## monoclinic Ge<sub>2</sub>Sb<sub>4</sub>SeTe<sub>7</sub> (Pm, No. 6), +3.38% [010]/[001] shear strain
GW (G₀W₀@HSE06) results
remark: doubtful
theoretical smallest direct gap: 0.475 eV

## orthorhombic KLiNb<sub>2</sub>O<sub>6</sub> (Amm2, No. 38)
SCAN0 results
theoretical smallest direct gap: 5.363 eV

## rhombohedral RbYbSe<sub>2</sub> (R-3m, No. 166), under biaxial strain of -1% in the (0001) plane
OFR2 results
remark: 4f levels left out
theoretical smallest direct gap: 2.824 eV

## Li2CdSiS2Se2 (Cc), +0.75% biaxial strain in the (001) plane
HSE12 results
theoretical smallest direct gap: 3.325 eV

## orthorhombic N<sub>2</sub>O (Pnma, No. 62)
DD-r²SCANH results
theoretical smallest direct gap: 11.01 eV

## triclinic C<sub>6</sub>H<sub>12</sub>S<sub>2</sub> (P-1, No. 2)
GW (G₀W₀@r²SCAN) results
theoretical smallest direct gap: 4.984 eV

## trigonal MgHgZn<sub>4</sub>Te<sub>6</sub> (P3m1, No. 156)
GW (G₀W₀@r²SCAN) results
theoretical smallest direct gap: 1.500 eV

## monoclinic LuBiO<sub>4</sub> (P2<sub>1</sub>/c, No. 14), uniaxially strained by +1% along [001]
DFT-HSE06 results
theoretical smallest direct gap: 2.404 eV

## monoclinic Cs<sub>4</sub>NiPtSe<sub>4</sub> (Cm, No. 8)
DFT-HSE06 results
theoretical smallest direct gap: 2.413 eV

## trigonal Ca<sub>2</sub>AsI (P3m1, No. 156), +1.12% [0001]/[1-100] shear strain
HSE06@PBE results
theoretical smallest direct gap: 2.798 eV

## orthorhombic CN<sub>2</sub>OSe<sub>2</sub> (P2<sub>1</sub>2<sub>1</sub>2<sub>1</sub>, No. 19)
HSE06+D3(BJ) results
theoretical smallest direct gap: 2.347 eV

## C22H14N2 (P21/c)
HSE06+D3 results
theoretical smallest direct gap: 2.920 eV

## monoclinic CdPb<sub>4</sub>Se<sub>3</sub>Te<sub>2</sub> (Cm, No. 8)
DFT-PBEsol results
theoretical smallest direct gap: 0.681 eV

## orthorhombic K<sub>2</sub>SnAs<sub>2</sub> (Ibam, No. 72), uniaxially strained by -1.6% along [010]
DFT-HSE06 results
theoretical smallest direct gap: 1.786 eV
energy relative to the unstrained cell: 0.716 meV/atom
uniaxial stress, positive in tension: -0.409 GPa

## CuAu-ordered CuInS2 (P-4m2)
r²SCANh results
theoretical smallest direct gap: 1.005 eV
median energy of the optical transitions: 5.614 eV
experiment: CuInS2 (I-42d): band gap = 1.55 eV (bulk)

## monoclinic Ag<sub>3</sub>P<sub>11</sub> (Cm, No. 8), under biaxial strain of +2% in the (100) plane
MN15-L results
theoretical smallest direct gap: 1.399 eV

## orthorhombic CsPo (Pbam, No. 55)
DFT-HSE06 results
theoretical smallest direct gap: 1.462 eV

## monoclinic BaSrSn<sub>2</sub>Se<sub>4</sub> (P2/m, No. 10)
DFT-PBEsol results
theoretical smallest direct gap: 0.916 eV

## triclinic C<sub>3</sub>H<sub>6</sub>N<sub>8</sub> (P-1, No. 2), external pressure of 2 GPa
r²SCAN+D3(BJ)-ATM results
theoretical smallest direct gap: 4.328 eV

## rhombohedral NaScPb<sub>2</sub>O<sub>6</sub> (R3, No. 146)
vdW-DF-C09 results
theoretical smallest direct gap: 0.946 eV

## Zr3TiO8 (I-42m), -0.8% biaxial strain in the (001) plane
GW (G₀W₀@r²SCAN) results
theoretical smallest direct gap: 5.519 eV

## tetragonal AgH<sub>4</sub>WNSe<sub>4</sub> (I-4, No. 82)
HSE06+D3 results
theoretical smallest direct gap: 2.299 eV
median energy of the optical transitions: 5.199 eV

## SrTiN2O8 (C2/c), -2.4% biaxial strain in the (100) plane
DFT-HSE06 results
theoretical smallest direct gap: 3.815 eV

## beta-As<sub>2</sub>Te<sub>3</sub>, under uniaxial strain of +2.4% in the [0001] direction, other dimensions fixed
rev-vdW-DF2 results
theoretical smallest direct gap: 0.163 eV
experiment: unstrained As2Te3 (C2/m): band gap = 1.0 eV (298 K)